1. ZnInGaO4 (space group R3m), P on O's site, ordered model, (3 Ga + 1 Zn)-coordinated O site, charge +1, P relaxed off the site, no free-carrier scattering, 1e20 defects/cm³, averaged over directions: PBEsol (partly with r²SCAN force constants) + T-matrix and Boltzmann transport (remark: the same calculation in r2SCAN missed its lab check on dopants that give free carriers; the defect's scattering is probably a little low; the real, disordered material conducts heat much less well; probably a little high, from the phonon mesh) lattice thermal conductivity reduction at 300 K 24 %, excess thermal resistivity at 300 K 14 m K/kW
2. the aqueous cleavage of the Ge-Sn bond of Ge(OH)3-SnH3 (a cluster model of GeSn) by HF, 3 further explicit waters, etchant at 1 mol/L, associative path: r²SCAN-D4/SMD//B3LYP-D4 (remark: this method missed its lab check) effective activation Gibbs energy at 25 °C (maximum rise above the lowest preceding minimum, reactants included) 117.5 kJ/mol, log10 of the Eyring rate constant per bond (s⁻¹) at 25 °C and 1 M etchant -7.8
3. SiOCH(CH2N(CH3)2)(CH3)/δ-Ni2Si(100) (Ni-terminated, cell axes b < a < c): rev-vdW-DF2 d_min(N–Ni), adsorbate N to surface Ni 2.07 Å, d_min(Si–Ni), adsorbate Si to surface Ni 2.27 Å, shortest bond between an Si atom of the adsorbate and an Si atom of the surface 2.55 Å, longest C-C bond length in the adsorbate 1.54 Å, longest intra-adsorbate C-N bond length 1.50 Å, C–O bond distance in the adsorbate 1.44 Å
4. adsorbate-free Rh(111), C atom (in C2H5; bonded to 2 H and C, and to 2 Rh of the surface; one of 2 alike) of reacted GaEt3 (split into C2H5Ga (on Rh) and 2 × C2H5 (on Rh)), surface concentration Γ = 1.01 nm⁻²: PBEsol ΔSCF on r²SCAN+rVV10 geometries (remark: not checked against measurements; other products may be lower) core-level C 1s binding-energy shift (relative to C bonded to 2 H, C and Ga in gaseous GaEt3, after adding the adsorbate-free surface's work function) -0.31 eV
5. Si(110), with one H on each top Si atom, after replacing 0.8 H per nm² by Cl, removal of one surface atom as SiCl(g), 1.25 nm² cell: RPBE//r²SCAN+rVV10 (remark: not checked against measurements; an upper bound) lowest removal energy found among the sites, with any ligands supplied by the surface 4.53 eV
6. zirconium nitride (space group Fm-3m), H at an interstitial site, most stable position, H coordination: 4 Zr + 4 N: DFT-r2SCAN d_min(H-Zr) 1.96 Å, d_min(H-N) 2.12 Å, shortest distance from H to any N site of the undistorted host lattice 1.99 Å
7. Al2O3 on In0.5Ga0.5As(001) (cation-term.), Al atom (bonded to 4 O at 1.75 to 1.86 Å; 1.1 Å into the amorphous Al2O3 from the interface) in a stack: HSE06 ΔSCF (remark: atoms' shifts narrowly missed their lab check; one small model of the interface; the alloy is an ordered stand-in; the frozen core made Al's shifts 12% off in test molecules) aluminum 2p binding energy minus its average over the interior of the amorphous Al2O3 layer -0.09 eV
8. rock salt magnesium oxide, pair made of a Mg vacancy and H at an interstitial site, charge 0, spin 1/2, about C4v symmetry, nucleus: Mg with 6 O at 2.01 to 2.23 Å, 2.23 Å from the atom with the most spin: PBEsol on HSE06 geometries (remark: HSE06, which gave the structure, may spread the hole too far) magnesium-25 quadrupole coupling constant eQV_zz/h 2.85 MHz, atomic spin population (Voronoi partitioning) 0.005 electrons
9. antipolar o-Hf0.5Zr0.5O2 (010) film (Pbca, freestanding, 6 cation layers thick), indexing cell: 10.0 × 5.2 × 5.1 Å, cation order: alternating Hf/Zr planes, H2O coverage: 2 per 51 Å² cell on each face: r²SCAN+rVV10 (remark: this method missed its lab check) surface energy σ (mean of both faces, relative to the crystal and free H2O at 0 K) 0.57 J/m^2, energy of adsorption on the initially bare film, per H2O (negative when energetically favoured) -2.408 eV
10. Hg at the Σ7 (321)[-111] symmetric tilt grain boundary in fcc Al, one solute atom per 1.19 nm²: DFT-PBEsol (remark: the same calculation in r2SCAN missed its lab check) solute segregation energy to the lowest-energy site from a substitutional site in bulk Al (negative if bound) -0.39 eV
11. Σ29 (730)[001] symmetric tilt grain boundary in bcc Mo: RPBE (remark: the same calculation in r2SCAN missed its lab check) GBE (grain boundary energy) 2.007 J/m^2
12. clean tungsten (110) surface, reaction C4H7O* → C3H7* + CO* at a full inhibitor layer of butanoic acid (bound by nPrCOOH → C4H7O* + O* + ½ H2; 4.0 per nm²), 1.48 nm² of surface per supercell: r²SCAN+rVV10 transition-state distance of the cleaved C-C bond 2.18 Å, lower bound on the imaginary frequency of the transition state 258 cm-1, zero-point energy correction to the activation energy -0.05 eV